formula & space group & method & remark & result \\
\hline
RbVN2 & Fd-3m & r2SCAN & - & calculated lowest direct band-gap energy E$_{dir}$ 0.793 eV \\
SnP4S7 & P-3m1 & SCAN+rVV10 & - & ΔH$_f$ 0.01 eV/atom \\
monoclinic SnPt$_2$Se$_6$ & C2/m & PET-MAD-S 1.6+D3(BJ) (machine-learned potential) & without LO-TO splitting & highest Γ-point phonon frequency 220 cm^-1 \\
Ti2InGa & P4/mmm & PBEsol & - & D(E) averaged from about 0.2 eV below to about 0.2 eV above E$_F$ 0.745 states/eV per atom; average v$_F$ 3.296 10⁵ m/s; polycrystalline shear modulus in the Voigt-Reuss-Hill approximation 66.70 GPa; VRH Young's modulus 168.2 GPa; c$_{11}$ 205.2 GPa; c$_{12}$ 69.05 GPa \\